{"formula": "amorphous oxide with a metal composition of In:Ga:Zn = 1:3:6", "case": "O atom (of a hydroxyl; neighbours Zn at 2.05 Å (which has 4 O), Zn at 2.06 Å (4 O), Zn at 2.09 Å (4 O); H at 1.005 Å; 1.0 Å from the defect) at interstitial H (charge +1; as a hydroxyl; nearest metals Zn at 2.3 Å, Zn at 2.4 Å, Zn at 2.8 Å, Zn at 2.9 Å and In at 2.9 Å), 1 eV broadening, energy scale calibrated to ZnO's measured peak", "xc": "r2SCAN with half a core hole", "remark": "not checked against measurements; a learned potential made the glass", "O K-edge XAS peak cross-section (1st of 3 peaks) [Mb]": 1.32, "O K-edge XANES peak height (absolute cross section, 2nd of 3 peaks) [Mb]": 1.34, "photoabsorption cross-section σ at the 3rd of 3 O K-edge peaks [Mb]": 0.55}
{"formula": "amorphous oxide of In and Ga in the atomic ratio 1:1", "case": "O atom (neighbours Ga at 1.91 Å (which has 5 O), In at 2.10 Å (5 O), In at 2.12 Å (6 O)), defect-free, quenched sample 8, 1 eV broadening, energy scale calibrated to ZnO's measured peak", "xc": "r2SCAN with half a core hole", "remark": "not checked against measurements; a learned potential made the glass", "O K-edge XAS peak cross-section (1st of 4 peaks) [Mb]": 1.04, "O K-edge XANES peak height (absolute cross section, 2nd of 4 peaks) [Mb]": 0.82, "photoabsorption cross-section σ at the 3rd of 4 O K-edge peaks [Mb]": 0.80, "O K-edge absorption cross section at the 4th of 4 peaks [Mb]": 0.53}